HfGeO₄ in Cmmm was studied in HSE06 hybrid DFT, where its computed band gap Eg equals 3.39 eV.

elpasolite AlLiK₂H₆ (-0.8% biaxial strain in the (001) plane) was studied in WC, where its computed band gap Eg equals 2.40 eV.